First-principles data

* alpha-quartz silicon dioxide (P3221), Zr–Cu defect pair (Zr_Si–Cu_i), charge 0, spin 1/2, about C1 symmetry, nucleus: Cu with 3 O at 2.13 to 2.44 Å and 1 Zr at 2.61 Å, part of the defect and with the most spin: DD-PBE0 on HSE06 geometries (remark: transition-metal guests' couplings missed their lab check; this charge is never the stable one; much of the isotropic part may be the PAW potential's error; the orbital term is left out, and may be large) isotropic ⁶³Cu hyperfine coupling a 3845 MHz
* beta-Ga2O3 (C2/m), Ir on Ga's site, charge +1, spin 1/2, on the Ga site with 6 O at a mean 2.00 Å, about Cs symmetry, nucleus: O with 2 Ga at 1.86 to 1.98 Å and 1 Ir at 1.99 Å, 1.99 Å from the atom with the most spin, mean of 2 alike: HSE06 hybrid DFT net p spin on the atom (in its PAW sphere) 0.029 electrons
* beta-Si3N4 (0001) surface bearing 6.0 NH2 and 6.0 NH per nm², etch step (*N)2(*NH)Si(NH2) + HCl(g) → (*N)2(*NH)SiCl + NH3(g) (HCl replacing NH2), 1.50 nm² cell: RPBE//r²SCAN+rVV10 (remark: r2SCAN+rVV10 missed its lab check on barriers; a higher saddle may lie on the way; the saddle covers only a later part of the step) activation barrier (from the start of the path) 1.95 eV, transition-state energy (relative to the separated reactants) 1.36 eV, overall barrier (largest rise from any state to a later one, desorption included) 1.95 eV
* Ga/V co-substituted Pca2₁ ZrO2 (Ga on 3.12% of cation sites, V on 3.12% of cation sites), stress-free, one quasi-random Zr30GaVO64 cell, uniform polarization reversal with the polar and spacer layers swapping roles: r²SCAN+rVV10 (remark: this method missed its lab check; real films switch at far lower fields) intrinsic coercive field from the path's steepest slope (forward) 6.2 MV/cm, intrinsic coercive field from the path's steepest slope (backward) 6.4 MV/cm
* 4H-SiC(11-20), otherwise H-terminated, reaction H(g) + CH3* → CH4(g) (abstraction by a radical) at a surface Si atom, a neighbouring C bears H, 1.07 nm² cell: r²SCAN+rVV10 (remark: this method missed its lab check on barriers) activation barrier (from the adsorbed state) 0.78 eV, transition-state energy (relative to the separated reactants) 0.75 eV, reverse barrier (from the adsorbed products) 1.94 eV, overall barrier (largest rise from any state to a later one, desorption included) 0.78 eV
* (Ba, Nb):Hf0.5Zr0.5O2, antipolar orthorhombic Pbca, Ba/(all cations) = 6.25%, Nb/(all cations) = 12.5%, stress-free, one quasi-random Hf13Zr13Nb4Ba2O64 cell: HSE06 on r²SCAN+rVV10 geometries (remark: not checked against measurements) energy relative to the polar Pca21 phase -14.2 meV per formula unit
* zincite (zinc(II) oxide), Ag–Li defect pair (Ag_Zn–Li_Zn), charge -1, spin 1/2, about Cs symmetry, nucleus: Li with 4 O at 1.92 to 2.09 Å, part of the defect, 2.87 Å from the atom with the most spin: PBEsol on HSE06 geometries isotropic ⁷Li hyperfine coupling a -0.73 MHz, axial ⁷Li hyperfine coupling b (A∥ = a + 2b) 0.84 MHz, quadrupole coupling eQVzz/h of ⁷Li -0.09 MHz, net spin on the atom (in its Voronoi cell) 0.004 electrons
* substitutional S on the Ti site 1.0 Å below the Si-terminated C49-TiSi2(021) surface, axes a < c < b, S relaxes off the site: RPBE on rescaled rev-vdW-DF2 geometries (remark: the same calculation in rev-vdW-DF2 missed its lab check on pure metals; the real surface would probably be partly covered by its own adatoms; metastable, as the impurity lies lower away from the site) substitution energy (S taken from gaseous H2S minus H2, Ti returned to solid Ti) 2.19 eV
* clean Ge(100)-p(2×2) surface with asymmetric dimers, C atom (bonded to 3 H and N; one of 6 alike) of intact adsorbed SiH(NMe2)3, coverage 0.78 per nm²: r²SCAN+rVV10 shortest bond length C-H 1.09 Å, longest bond length C-H 1.10 Å, bond length C-N 1.45 Å, height above the adsorbate-free surface's top heavy atom 4.6 Å
* bixbyite indium(III) oxide (Ia-3), Hf–vacancy defect pair (Hf_In–v_O), on the In site with 6 O neighbours at a mean 2.19 Å, net spin 1 μB at charge +2 and 0 μB at charge +1: DD-r²SCAN (remark: the pair isn't bound at some charges; from an extrapolated curve; such values missed their lab check) relaxation energy (charge +1, from the geometry of charge +2) 0.56 eV, Huang Rhys factor (charge +1, from the geometry of charge +2) 22
* the aqueous cleavage of the Si-N bond of Si(OH)3-NHSi(NH2)3 (a cluster model of silicon nitride) by OH⁻, 3 further explicit waters, etchant at 1 mol/L, associative path: ωB97M-V/SMD//B3LYP-D4 (remark: this method missed its lab check; ωB97M-V's Si-N barriers are far below those from measured etch rates) gas-phase electronic part of the Gibbs energy barrier at 25 °C -103.0 kJ/mol, continuum solvation part of the Gibbs energy barrier at 25 °C 79.5 kJ/mol, zero-point part of the Gibbs energy barrier at 25 °C 15.4 kJ/mol, thermal enthalpy part of the Gibbs energy barrier at 25 °C -7.1 kJ/mol, entropic (-TΔS) part of the Gibbs energy barrier at 25 °C 70.2 kJ/mol
* Al3Sc (Pm-3m), randomly placed S atoms on Al sites, 2.9 per 100 lattice sites, or 4% of the Al sites: LDA on PBEsol geometries density of states at the Fermi level 0.36 states/(eV atom)